r²SCAN+rVV10 gives Pt(111) on NiSi(111) (MnP structure) a vertical distance across the interface of 1.64 Å. r²SCAN+rVV10 gives Ca-terminated orthorhombic perovskite-type CaTiO$_{3}$(010) with a TiN(001) overlayer a vertical distance across the interface of 2.14 Å. r²SCAN+rVV10 predicts that rutile-type ZnF$_{2}$(110) with a Co(0001) overlayer has a vertical distance across the interface of 1.88 Å. r²SCAN+rVV10 predicts that Sr-terminated orthorhombic perovskite-type SrHfO$_{3}$(010) with a Pt$_{3}$Sn(111) overlayer has a vertical distance across the interface of 2.60 Å. r²SCAN+rVV10 gives TiO2-terminated cubic perovskite-type BaTiO$_{3}$(001) with an In(101) overlayer a vertical distance across the interface of 2.47 Å. r²SCAN+rVV10 predicts that Ni(111) on VC(110) (rock salt structure) has a vertical distance across the interface of 1.60 Å. r²SCAN+rVV10 gives Nb(110) on Si2N2O(110) (sinoite structure) a vertical distance across the interface of 1.78 Å. r²SCAN+rVV10 gives wolframite-type MgWO$_{4}$(010) with a Sb(0001) overlayer a vertical distance across the interface of 2.87 Å. r²SCAN+rVV10 predicts that wurtzite-type ZnO(10$\bar{1}$0) with a Ti(0001) overlayer has a vertical distance across the interface of 1.10 Å. r²SCAN+rVV10 gives rock salt-type NbN(110) with a Cu(001) overlayer a vertical distance across the interface of 1.98 Å. r²SCAN+rVV10 gives TaN(110) (rock salt type) with a Sn(100) overlayer a vertical distance across the interface of 2.12 Å. r²SCAN+rVV10 predicts that Si$_{3}$N$_{4}$(10$\bar{1}$0) (α-silicon nitride type) with a Mo(110) overlayer has a vertical distance across the interface of 1.82 Å. r²SCAN+rVV10 gives rock salt-type BaO(110) with a Ni(111) overlayer a vertical distance across the interface of 1.45 Å. r²SCAN+rVV10 predicts that ZrO$_{2}$(110) (polar orthorhombic hafnia type) with a CuZn(110) overlayer has a vertical distance across the interface of 2.15 Å. r²SCAN+rVV10 predicts that rutile-type OsO$_{2}$(101) with a Ti(0001) overlayer has a vertical distance across the interface of 0.89 Å. r²SCAN+rVV10 gives zircon-type ScPO$_{4}$(100) with a Fe(110) overlayer a vertical distance across the interface of 1.83 Å. r²SCAN+rVV10 predicts that Ru(0001) on Ta-ended Ta2N(10−11) (ε-Fe2N structure) has a vertical distance across the interface of 1.82 Å. r²SCAN+rVV10 gives Cd(0001) on CaF2(111) (fluorite structure) a vertical distance across the interface of 2.92 Å. r²SCAN+rVV10 gives delafossite-type CuAlO$_{2}$(01$\bar{1}$2) with a Ru(0001) overlayer a vertical distance across the interface of 2.07 Å. r²SCAN+rVV10 predicts that rock salt-type ZrC(110) with a Co(0001) overlayer has a vertical distance across the interface of 1.32 Å. r²SCAN+rVV10 gives fluorite-type CaF$_{2}$(110) with a Ni(001) overlayer a vertical distance across the interface of 2.21 Å. r²SCAN+rVV10 predicts that rutile-type IrO$_{2}$(100) with an AgMg(110) overlayer has a vertical distance across the interface of 1.04 Å. r²SCAN+rVV10 gives Sn(100) on Sn-ended CaSnO3(010) (orthorhombic perovskite structure) a vertical distance across the interface of 2.14 Å. r²SCAN+rVV10 gives Hf(0001) on HfC(110) (rock salt structure) a vertical distance across the interface of 1.88 Å.